Computed values

Within r2SCAN, interstitial Ti in monoclinic HfO2 (net magnetization 1 μB (q = +3), 0 μB (q = +2)) (remark: the spin is unsure; such values missed their lab check) is found to have a spectral width of the emission at T = 0 K (e⁻ capture, initial q = +3) of 0.45 eV. Within HSE06, a Si vacancy defect in beta-Si3N4 (net magnetization 2 μB (q = 0), 1 μB (q = -1)) (remark: such values missed their lab check) is found to have a spectral width of the emission at T = 0 K (e⁻ capture, initial q = 0) of 0.57 eV. Within DD-r2SCAN, the Sc-vacancy pair (Sc_Ga–Vac_Ga) in GaN (net magnetization 2 μB (q = -1), 1 μB (q = -2)) (remark: such values missed their lab check) is found to have a spectral width of the emission at T = 0 K (e⁻ capture, initial q = -1) of 0.41 eV and an emission bandwidth at 0 K for hole capture by a center of charge -2 of 0.39 eV. Sb on Si's site next to interstitial Cl in diamond cubic Si (Fd-3m) (net spin 1 μB at charge +1 and 0 μB at charge 0, in a metastable form at charge +1) was studied in r2SCAN (remark: it has rearranged away from the named sites; one charge is never the lowest (negative U); the pair isn't bound at some charges; such values missed their lab check), where its spectral width of the emission at T = 0 K (e⁻ capture, initial q = +1) equals 0.08 eV. Within HSE06, a F-on-C substitution in 4H-SiC (#186) (at a cubic (k) C lattice site, total spin moment 1 μB in the +2 charge state and 0 μB in the +1 charge state) (remark: one charge is never the lowest (negative U); such values missed their lab check) is found to have a spectral width of the emission at T = 0 K (e⁻ capture, initial q = +2) of 0.31 eV.